DFT results

Zn₃Cd₂SSe₄ in R3m, No. 160 by DFT-PBEsol → softest optical mode frequency at q = 0 (negative if unstable) 28.30 1/cm
Al₂GaAsN₂ in P3m1, No. 156 by PET-OMat-S (machine-learned potential) → softest optical mode frequency at q = 0 (negative if unstable) -30.77 1/cm
potassium lithium telluride KLiTe in Pnma, No. 62 by DFT (r2SCAN) → softest optical mode frequency at q = 0 (negative if unstable) 52.72 1/cm, average ε∞ 4.293, directionally averaged long-wavelength refractive index 2.072
Au3In in Pmmn by DFT-PBEsol → softest optical mode frequency at q = 0 (negative if unstable) 44.71 1/cm